Simulation summary

With transition-state theory on optB88-vdW//r²SCAN+rVV10, we obtain for MoCl5 adsorbed on a full inhibitor layer of (dimethylamino)trimethylsilane (bound by SiMe3(NMe2) + H* → SiC3H9* + C2H7N; 2.8 per nm²) on hydroxylated wz-ZnO(0001) slab with a bridging OH surface density of 5.6 nm⁻² (10 Pa gas pressure, 1.44 nm² cell) (remark: not checked against measurements; the polar slab has an unscreened field; with estimated vibrations) a log10 of the equilibrium fractional coverage by the intact molecule at 400 °C, ignoring reactions of -9.0.